crystal; symmetry; case; theory; remark; result
YPtSn; P-62m, #189; -; LDA; -; calculated band-gap energy 0.00 eV
Li2RaSiS4; I-42m, #121; (100) facet, 16.5 Å film; HSE06; -; calculated lowest direct band-gap energy E_dir 3.699 eV
Cu3Au-type TiPt3; -; Li_Ti center, 1 in 8; GGA-PBEsol; doubtful; substitution energy 0.70 eV
Y4N2STe2; C2/m, #12; -; r²SCAN; -; "hole effective mass m_h* harmonically averaged over directions 0.385 m₀; median optical transition energy 5.204 eV"
Hf3GaN; Cmcm, #63; (110) facet, 9.5 Å film; HSE06; -; N(E) within ~0.2 eV of E_F 0.519 states/eV per atom
YCuSi; P-6m2, #187; -; HSE06; -; calculated band-gap energy 0.00 eV
Ta7V6; R-3m, #166; -; PET-MAD-S 1.6 (machine-learned potential); -; lowest zone-center optical phonon frequency (negative if imaginary) 71.10 1/cm
Ca6Zn5Ga; Cmmm; (010) surface, 15.3 Å film; GGA-PBEsol; -; workfunction 3.11 eV
delta-lithium aluminium oxide; -; (110) facet, 6.9 Å film; PBEsol+D3(BJ); -; ionization energy 5.57 eV
LiCd2La3Pd3; Amm2, #38; -; GGA-PBEsol; -; volume per atom 22.7 Å³/atom
ordered Mg0.125Zn0.875O; I-42m, #121; P_O center (next to 4 Zn), 1 in 16; HSE03; -; calculated HOMO-LUMO energy gap ΔE_HL 0.000 eV
YPt2In; P2_1/m, #11; -; r2SCAN+SOC; doubtful; N(E) within ~0.2 eV of E_F 0.504 states/eV per atom